Simulation summary

Pr2AgSi3 [Imm2] by r2SCAN, from the optical spectrum → plasma energy of the free electrons 3.51 eV
PrPd2Ga [Pnma] by r2SCAN, from the optical spectrum → plasma energy of the free electrons 3.03 eV
TiTaN [P3m1] by r2SCAN, from the optical spectrum → plasma energy of the free electrons 3.37 eV
Fe13Ga3 [Pm-3m] by r2SCAN, from the optical spectrum → plasma energy of the free electrons 5.01 eV
Ti4CN3 [R-3m] by r2SCAN, from the optical spectrum → plasma energy of the free electrons 6.31 eV
Ba6Bi3O [Cmc21], wavelength: 633, thickness: 10 by PBEsol, from the optical spectrum → plasma energy of the free electrons 1.17 eV
Y4Sb3Te [Pmmm] by r2SCAN+rVV10, from the optical spectrum → plasma energy of the free electrons 3.55 eV
Mn2Ga5 [P4/mbm] by r2SCAN, from the optical spectrum → plasma energy of the free electrons 3.56 eV
GaTi3N2 [P63/mmc] by r2SCAN, from the optical spectrum → plasma energy of the free electrons 2.75 eV
Hf3C2N [Immm] by r2SCAN, from the optical spectrum → plasma energy of the free electrons 5.85 eV
LaCoGe3 [I4mm] by r2SCAN+rVV10, from the optical spectrum → plasma energy of the free electrons 3.55 eV
MnCo2Ga4 [R-3m] by r2SCAN, from the optical spectrum → plasma energy of the free electrons 4.13 eV
Ti2Ni2Sn [P42/mnm] by r2SCAN+rVV10, from the optical spectrum → plasma energy of the free electrons 1.95 eV
La3Mg7Ir4 [C2/m] by r2SCAN, from the optical spectrum → plasma energy of the free electrons 2.95 eV
Ti8C3N4 [C2/m] by r2SCAN, from the optical spectrum → plasma energy of the free electrons 3.70 eV
ScHfSi2 [Amm2] by r2SCAN, from the optical spectrum → plasma energy of the free electrons 3.58 eV